Calculated properties

According to r2SCAN+D4, magnesium sesquicarbide (Mg2C3) (#12) (+2.4% uniaxial strain parallel to [001]) has a calculated minimum direct band gap of 2.347 eV.
At the r²SCAN level, O3-type sodium cobalt oxide (biaxially strained by +2% in the (0001) plane) shows a calculated minimum direct band gap of 1.777 eV.
According to HSE06, Ag2GaBSSe3 (#1) (biaxially strained by +2% in the (001) plane) has a calculated minimum direct band gap of 2.139 eV.
At the HSE06 level, Na2MgSnSe4 (#82) shows a calculated minimum direct band gap of 2.709 eV.
At the HSE06 level, B3NP2 (Imm2) (-3% uniaxial strain along [010]) shows a calculated minimum direct band gap of 2.113 eV.
According to PBE0, ordered In0.25Al0.75P0.5As0.5 (#38) has a calculated minimum direct band gap of 2.680 eV.
At the PBEsol+D4+SOC level, ordered GaP0.25As0.25Sb0.5 (#25) (remark: doubtful: the gap is so narrow that the bands may be crossed or inverted) shows a calculated minimum direct band gap of 0.083 eV.
At the DSH+SOC level, LaY2LuO6 (#156) (biaxially strained by -1.5% in the (0001) plane) shows a calculated minimum direct band gap of 6.971 eV.